DFT results

DFT (PBEsol) predicts that PbMg2CdTeSSe2 (P1) has a hole effective mass (harmonic mean over directions) of 0.576 m₀, a polycrystalline shear modulus in the Voigt-Reuss-Hill approximation of 10.40 GPa, a modulus of elasticity (Hill average) of 28.15 GPa, an ω_max(Γ) of the simulation cell of 319.6 cm⁻¹, an enthalpy of mixing ΔH_mix from the Cm end members PbCd3TeSSe2 and PbMg3TeSSe2 of 1.076 meV atom⁻¹ and a Poisson's ratio (Hill) of 0.353.
DFT (PBEsol) predicts that CsNa2TaS4 (I-42m) (remark: doubtful) has a hole effective mass (harmonic mean over directions) of 1.458 m₀.